Calculated properties

Formula  Symmetry  System  Method  Remark  Result
NbAu$_{2}$Zn  Fm$\bar{3}$m  -  LDA  -  DOS within ~0.2 eV of E$_{F}$ 0.627 states/eV per atom; ⟨v$_{F}$⟩ 4.194 10⁵ m/s
Fe$_{5}$Co$_{2}$Sn  I4/mmm  -  r2SCAN  -  DOS within ~0.2 eV of E$_{F}$ 0.501 states/eV per atom; spin polarization near E$_{F}$ -40.68 %; isotropic shear modulus μ (Hill approximation) 71.52 GPa; polycrystalline Young's modulus (Hill) 186.8 GPa; elastic stiffness constant C$_{11}$ 261.7 GPa; elastic stiffness constant C$_{12}$ 77.07 GPa
Pt$_{7}$Al  Fm$\bar{3}$m  at 6 GPa  HSE06  doubtful  DOS within ~0.2 eV of E$_{F}$ 0.842 states/eV per atom
ZrSnSe$_{4}$  -  2D form, biaxial strain ε$_{∥}$ = +1%  LDA  -  DOS within ~0.2 eV of E$_{F}$ 0.243 states/eV per atom
BaNiPb$_{3}$  I4mm  at the lattice parameters of BaNiSn$_{3}$  PBEsol  -  DOS within ~0.2 eV of E$_{F}$ 0.337 states/eV per atom
Rh$_{2}$PbAs  Pmc2$_{1}$  -  HSE06  -  DOS within ~0.2 eV of E$_{F}$ 0.178 states/eV per atom
GdMnRuGe$_{2}$  I$\bar{4}$m2  under biaxial strain of +3% in the (001) plane  PBEsol  -  DOS within ~0.2 eV of E$_{F}$ 0.396 states/eV per atom; spin polarization near E$_{F}$ -23.33 %; largest on-site spin moment 6.820 μ_B; total energy per atom referenced to zero strain 18.76 meV per atom; mean in-plane stress σ$_{∥}$ (positive = tensile) 5.700 GPa
Sc$_{3}$PtGa$_{5}$  P$\bar{6}$2m  -  mBEEF  -  DOS within ~0.2 eV of E$_{F}$ 0.240 states/eV per atom
Fe$_{6}$CN$_{2}$  P$\bar{3}$1m  at 20 GPa  rSCAN  -  DOS within ~0.2 eV of E$_{F}$ 0.863 states/eV per atom; spin polarization near E$_{F}$ -56.95 %; largest on-site spin moment 1.754 μ_B
rutile WO2  P42/mnm  -0.5% biaxial strain in the (100) plane  r2SCAN  -  DOS within ~0.2 eV of E$_{F}$ 0.289 states/eV per atom; total energy per atom referenced to zero strain 0.734 meV per atom; mean in-plane stress σ$_{∥}$ (positive = tensile) -1.938 GPa
PdAuGa$_{2}$  P4/mmm  -  HSE03  -  DOS within ~0.2 eV of E$_{F}$ 0.241 states/eV per atom
LaPtPb2Si  I4mm  +2.4% uniaxial strain along [110]  LAK  -  DOS within ~0.2 eV of E$_{F}$ 0.271 states/eV per atom
YCuAlGa  Cmc2$_{1}$  -  PBEsol  -  DOS within ~0.2 eV of E$_{F}$ 0.413 states/eV per atom; isotropic shear modulus μ (Hill approximation) 55.74 GPa; polycrystalline Young's modulus (Hill) 139.6 GPa; Poisson's ratio ν$_{H}$ in the Hill approximation 0.252; longitudinal wave speed c$_{L}$ in a polycrystal 5.313 km/s; polycrystalline transverse sound velocity 3.059 km/s
VTi2Si2C5  P3m1  -  PBEsol  -  DOS within ~0.2 eV of E$_{F}$ 0.520 states/eV per atom; largest on-site spin moment 0.036 μ_B; spin polarization near E$_{F}$ 10.75 %
MoIrAu  P2$_{1}$/m  at the lattice parameters of MoIrNi  WC  -  DOS within ~0.2 eV of E$_{F}$ 0.564 states/eV per atom
Co$_{2}$PtNi  Amm2  -  r2SCAN  doubtful: the average over energy may be far from the value at the Fermi level itself, and can even change the other way  DOS within ~0.2 eV of E$_{F}$ 0.800 states/eV per atom; spin polarization near E$_{F}$ -65.32 %